DFT results

orthorhombic AlBa2ScSe3Te2 [Cmc2_1, no. 36] / r²SCAN+rVV10 / volume 31.0 Å³/atom
monoclinic CoF6Mn2 [P2/m, no. 10] / r²SCAN+U / volume 12.7 Å³/atom